{"formula": "Ag3Ir5S9", "sg": "P-31m", "xc": "r²SCAN, on the structure from HSE06, of the electrons alone, at long wavelengths", "index of refraction computed with r²SCAN": 3.601, "Δn (r2SCAN)": 0.186}
{"formula": "zinc-blende Sn0.5Si0.5", "xc": "r²SCAN, on the structure from r²SCAN+rVV10, of the electrons alone, at long wavelengths", "index of refraction computed with r²SCAN": 3.815, "Δn (r2SCAN)": 0.000}
{"formula": "AgAu4I5", "sg": "C2221", "xc": "r²SCAN, on the structure from HSEsol, of the electrons alone, at long wavelengths", "index of refraction computed with r²SCAN": 2.332, "Δn (r2SCAN)": 0.402}